Q: What does DFT (PBEsol) give for Pb2AlNbO6 (space group Fm-3m) (+3.6% shear strain between [001] and [110]) (remark: without LO-TO splitting)?
A: The top optical phonon is 804 cm⁻¹.